According to DFT (PBEsol), Pb₄SnS₄Te in R3m, No. 160 (remark: doubtful: the gap is so narrow that the bands may be crossed or inverted) has a computed band gap E_g of 0.13 eV.
At the PET-OMat-S (machine-learned potential) level, Hf2MnCo3 in R-3m (-0.5% biaxial strain in the (0001) plane) shows a strain energy of 0.617 meV per atom and a mean in-plane stress σ_∥ (positive = tensile) of -1.464 GPa.
At the SevenNet-0 (machine-learned potential) level, Cs₂TiCl₂Br₄ in I4/mmm, No. 139 shows a B_0 of 9 GPa.
At the DFT (PBEsol) level, AlHf2NbO8 in I-4m2 (-2.4% biaxial strain in the (001) plane) shows a median optical transition energy E_med of 8.151 eV, a strain energy of 17.03 meV per atom and a mean in-plane stress σ_∥ (positive = tensile) of -9.467 GPa.
At the DFT (PBEsol) level, USnS in P4/nmm, No. 129 shows a net magnetization of 0.74 μB per atom.
At the PET-MAD-S 1.6+D3(BJ) (machine-learned potential) level, ordered Mg₀.₅Zn₀.₅Se in P3m1, No. 156 shows a V/N of 24.1 Å³ per atom.
At the DFT (PBEsol) level, Ti₄O₅ in I4/m, No. 87 (-1% biaxial strain in the (001) plane) shows a V/N of 9.7 Å³ per atom.
According to hybrid DFT (HSE06), B2 scandium antimonide has a computed band gap E_g of 0.00 eV.
At the DFT (r2SCAN) level, Ba₂TlSbO₆ in P4/mmm, No. 123 shows a length of lattice vector a of 4.198 Å, a unit-cell edge length c of 8.638 Å, a ρ of 7.601 g/cm3 and a mean NN distance of 2.216 Å.
At the DFT (r2SCAN) level, V₃Nb₅ in P4/mmm, No. 123 (on the lattice of V3Mo5) shows a n(193 nm) of 1.137 and an extinction coefficient k at 193 nm of 3.212.
According to DFT-LDA, Co₂PtPd in P4/mmm, No. 123 (-0.5% uniaxial strain along [001]) has a DOS near E_F (about ±0.2 eV) of 1.174 states/eV per atom, a near-E_F spin polarization of -66.48 %, a maximum site-projected spin moment of 1.845 μB, a MAE per atom (> 0 for easy axis) of 0.452 meV per atom, a uniaxial magnetocrystalline anisotropy constant K_u (positive for easy axis) of 5.815 MJ/m³ and a local orbital moment on the most magnetic species of 0.098 μB.
According to hybrid DFT (HSE06), KRb₃Li₄Te₄ in I4mm, No. 107 (-1.5% biaxial strain in the (001) plane, other dimensions held) has an electron effective mass of 0.25 m_0.